DFT results

compound; space group; system; method; remark; result
CuSe2; P63/mmc; (10-10) surface, 9.8 Å film; r²SCAN+rVV10; -; density of states within about 0.2 eV of the Fermi level 0.538 states/eV per atom
MgSbSe₂I; C2/m, #12; -; r²SCAN; -; volume 28.4 Å³ per atom
Ti₃Mo₄RuN₈; Cm, #8; neutral O interstitial defect (Oᵢ), vs. pure elements, 32 atoms/cell; WC; doubtful: it includes the strain energy of another functional's geometry; defect formation energy 1.95 eV
Ti₂IrSi₂; P4/mbm, #127; -; HSE06; -; density of states within about 0.4 eV of the Fermi level 0.296 states/eV per atom
CaMgGe; P4/nmm; (001) surface, 14.6 Å film; PBEsol; -; ionization potential 2.15 eV
Mn₂IrAl; F4̄3m, #216; neutral Mn-on-Ir antisite defect (Mn_Ir), 32 atoms/cell; r²SCAN; -; "mean outward shift of the defect site's first shell of neighbours 0.001 Å; largest shift of a host atom 0.010 Å"
BSF; Amm2, #38; neutral S vacancy defect (v_S), 24 atoms/cell; DD-r²SCANH; -; "calculated widest gap near the Fermi level 5.187 eV; calculated gap between filled and empty levels 5.187 eV"
BaAu₂AlSn; P4/nmm, #129; neutral Sn-on-Au antisite defect (Sn_Au) (4-fold site), 30 atoms/cell; r²SCAN; -; "mean outward shift of the defect site's first shell of neighbours 0.141 Å; largest shift of a host atom 0.176 Å"